{"compound": "SiGe5As3P3", "system": "nanosheet", "method": "PET-OMat-S (machine-learned potential)", "energy of mixing from Ge2AsP and Si2AsP as such sheets [meV/atom]": 5.110}
{"compound": "Si2Ge4As3P3", "system": "nanosheet", "method": "PET-OMAD-S (machine-learned potential)", "energy of mixing from Ge2AsP and Si2AsP as such sheets [meV/atom]": -1.858}
{"compound": "Si4Ge2As3P3", "system": "nanosheet", "method": "HSEsol", "remark": "doubtful: it includes the strain energy of another functional's geometry", "energy of mixing from Ge2AsP and Si2AsP as such sheets [meV/atom]": 8.587}